[DFT-HSE06] Hf4Nb2TiC7 (Imm2, no. 44): N(E) within ~0.4 eV of EF = 0.191 states/eV per atom
[GFN1-xTB (tight binding)] ordered NbW0.5Mo0.5Se4 (P-6m2, no. 187): N(E) within ~0.4 eV of EF = 0.568 states/eV per atom
[DFT-r2SCAN] Ba2Ir3AgSn4 (P-4m2, no. 115), Ir_i^×, simulation box of 30 atoms: N(E) within ~0.4 eV of EF = 0.597 states/eV per atom
[DFT-r2SCAN] Ti5Ge3 (P6_3/mcm, no. 193), vanadium dopant on a germanium site, 1/12 substitution: N(E) within ~0.4 eV of EF = 0.744 states/eV per atom
[HISS] Ti3ZnCN (P-3m1, no. 164): N(E) within ~0.4 eV of EF = 0.294 states/eV per atom
[DFT-PBEsol] Ti2Co2Cu2GaAl (P-4m2): N(E) within ~0.4 eV of EF = 0.758 states/eV per atom
[DFT (LDA)] Y2GaTe (C2/c, no. 15): N(E) within ~0.4 eV of EF = 0.604 states/eV per atom
[r2SCAN+D4+SOC] FrGaP (Immm, no. 71), Si_P, 10% Si doping: N(E) within ~0.4 eV of EF = 0.236 states/eV per atom
[MS-B86bl] ScGeSe (P4/nmm, no. 129), Vac_Ge^×, simulation box of 24 atoms (remark: doubtful): N(E) within ~0.4 eV of EF = 0.385 states/eV per atom
[DFT-PBEsol] Fe5Pt3 (Cmmm, no. 65), Fe_Pt^× (next to 8 Fe and 4 Pt), simulation box of 32 atoms: N(E) within ~0.4 eV of EF = 1.060 states/eV per atom, spin polarization ratio near the Fermi energy = -34.92 %, M_tot per cell = 60.62 μB, maximum local spin moment = 2.768 μB
[DFT-PBEsol] La3Pt3Ge (P-1, no. 2), Vac_La^× (7-fold site), simulation box of 28 atoms: N(E) within ~0.4 eV of EF = 0.688 states/eV per atom
[HISS] Pd12In3Sb (P4/mmm, no. 123), Vac_Pd^× (site 1 of 5), simulation box of 32 atoms: N(E) within ~0.4 eV of EF = 0.289 states/eV per atom
[DFT-PBEsol] Sc6BiO12 (R-3, no. 148), Ar_i^×, simulation box of 38 atoms (remark: doubtful: a reported test of magnetic order or of stability may not show what is said of it): N(E) within ~0.4 eV of EF = 0.002 states/eV per atom
[GAM] MnFePd2Ni4 (Pmm2, no. 25), Cd_Pd (next to 2 Fe, 2 Mn, 6 Ni and 2 Pd), 1/8 substitution: N(E) within ~0.4 eV of EF = 0.728 states/eV per atom, spin polarization ratio near the Fermi energy = -55.07 %, M_tot per cell = 39.33 μB, maximum local spin moment = 3.696 μB
[DFT-r2SCAN] Zr4NbC5 (I4/mmm, no. 139): N(E) within ~0.4 eV of EF = 0.207 states/eV per atom
[DFT-PBEsol] CaNi3O4 (Pm-3n, no. 223), S_O, 1/16 substitution: N(E) within ~0.4 eV of EF = 0.414 states/eV per atom
[DFT-r2SCAN] Zr3Nb2MoN6 (P-6m2, no. 187), W_Nb, 1/8 substitution: N(E) within ~0.4 eV of EF = 0.422 states/eV per atom
[DFT (LDA)] La2Al2Ge (Cmcm), neutral La vacancy (12-fold site), 30-atom cell: N(E) within ~0.4 eV of EF = 0.645 states/eV per atom
[OFR2] CaCu4In (F-43m), neutral Ca-on-In antisite, 24-atom cell: N(E) within ~0.4 eV of EF = 0.378 states/eV per atom
[r2SCAN+SOC] Ir3Ge (I4/mcm, no. 140): N(E) within ~0.4 eV of EF = 0.583 states/eV per atom
[DFT-r2SCAN] GaAlNAs (Cm): N(E) within ~0.4 eV of EF = 0.048 states/eV per atom
[DFT-r2SCAN] LiMgWPd9 (I4/mmm, no. 139): N(E) within ~0.4 eV of EF = 0.713 states/eV per atom, enthalpy of mixing ΔH_mix from the P4/mmm end members Mg2WPd9 and Li2WPd9 = 3.879 meV/atom
[DFT-r2SCAN] Sc4MoAl3 (I4/mmm, no. 139), Vac_Sc^×, simulation box of 32 atoms: N(E) within ~0.4 eV of EF = 0.667 states/eV per atom
[optPBE-vdW] TiCoSi (P-62m, no. 189), Nb_Ti, 1/9 substitution (remark: doubtful: the average over energy may be far from the value at the Fermi level itself, and can even change the other way): N(E) within ~0.4 eV of EF = 0.749 states/eV per atom